Calculated properties

a bilayer of WSiGeN4 (N-Si-N-W-N-Ge-N from the bottom) on MoSi2N4 in AbBcBbA CbBaBbC stacking, sites lettered from the bottom, anions in capitals, strained to a common lattice by HSE06-D3(BJ) on r2SCAN+rVV10 geometries (remark: not checked against measurements) => ΔV (top vacuum − bottom vacuum) -561.6 mV
amorphous SiO2 with 4.1 OH per nm², band of the bend of CH bonded to two C and Ru (mixed with the C-C stretch of CH bonded to two C and Ru; the 2nd highest in wavenumber of 3 such; 3 modes per cell) at the reacting site before the step O-H* + O-Ru(EtCp)* → (O)2Ru* + EtCpH (earlier: Ru(EtCp)(dmpd) binds at O-H and loses dmpd as Hdmpd; dmpd = 2,4-dimethylpentadienyl), 1.5 nm² cell by r2SCAN+rVV10 (remark: such values missed their lab check in r2SCAN+rVV10; one small patch, and a learned potential made the glass) => intensity-weighted band center in the harmonic approximation 1052 1/cm
the reaction Si2H6* → SiH3SiH2* + H* on Si-terminated TaSi2(10-12) precovered with 7.9 CH3O per nm², 1.53 nm² cell by rev-vdW-DF2 (remark: this method missed its lab check on clean surfaces' barriers; the layer has a lower arrangement that the search missed; the surface itself rearranges; counts from the reactant's rearranged layer; the top may be too high, as its layer is in a higher form than the reactant's; the search may have missed a lower arrangement of the layer; may include a further rebuilding of the surface; the barrier may be far too high, as the top wasn't joined to the reactant; any barrier to entering the layer is left out; no saddle, as the path falls straight to the products) => highest energy on the proposed pathway, relative to the vapor-phase reactant 0.38 eV
ZnInGaO4 (No. 160), vanadium at the In position, ordered model, q = +2 by HSE06 (partly with r2SCAN force constants) + T-matrix (remark: not checked against measurements; the defect's scattering is probably a little low; a charged defect's resonance can depend on the cell's size; the change in the bonds probably reaches beyond the atoms calculated; the real, disordered material conducts heat much less well) => lowest resonant phonon-scattering frequency, sharp or broad, from the scattering phase shifts 2.5 THz